{"formula": "Al(hfac) adsorbed on Ru(0001)", "case": "hfac: hexafluoroacetylacetonate", "xc": "r2SCAN+rVV10//rev-vdW-DF2", "remark": "the same calculation in rev-vdW-DF2 missed its lab check", "E_f [Al(s)/H2O(g)/CH4(g)/HF(g)/H2(g) references] [eV]": 5.95}
{"formula": "atomic F adsorbed on Si(111), with one F on each top Si atom", "case": "coverage of 0.87 nm⁻²", "xc": "HSE06-D3//r2SCAN+rVV10", "remark": "not checked against measurements; an idealized termination; a bond of the surface opens", "binding energy to the surface (negative if bound) [eV]": -3.24, "Ead referenced to 0.5 F2 [eV]": -2.47}
{"formula": "amorphous InGaZnO4", "case": "Zn atom (bonded to 4 O; to 5 O without the defect; 2.42 Å from the defect) at an O vacancy holding one H (charge -1; as H on metal; the missing O was bonded to 1 In, 2 Ga and 1 Zn; nearest metals Ga at 1.8 Å, Ga at 2.1 Å, In at 2.3 Å, Zn at 2.4 Å and In at 3.7 Å)", "xc": "r2SCAN", "remark": "not checked against measurements; a learned potential made the glass; metals trap two of the electrons, and in HSE06 such forms are almost never as stable as charge +1; without the cell's charged background, about 0.2 eV higher per unit of positive charge; with the core hole its sign may differ", "initial-state Zn 1s core-level shift (CLS) from the mean Zn binding energy in the defect-free film [eV]": -0.02, "initial-state Zn 1s core-level binding energy shift relative to the same atom in the defect-free structure [eV]": 0.26}
{"formula": "α-cristobalite SiO2(101) with 4.9 Q3 silanols (single Si-OH) per nm²", "case": "reaction O-Hf(C5H5)(NMe2)2* → O-Hf(C5H5)(NMeCH2)* + HNMe2 (hydrogen transfer between ligands; following O-H* + HfCp(NMe2)3 → O-Hf(C5H5)(NMe2)2* + HNMe2; the grafted Hf is bonded to one O of the surface), cell cross-section 1.63 nm² parallel to the surface", "xc": "r2SCAN+rVV10", "TS distance between the H and N atoms that become bonded [Å]": 1.31, "TS distance between the Hf and C atoms that become bonded [Å]": 2.44, "d(C–H) at the TS (bond cleaved) [Å]": 1.51, "d(Hf–N) at the TS (bond cleaved) [Å]": 2.17, "lower bound on the size of the imaginary frequency along the reaction coordinate at the TS [1/cm]": 1379}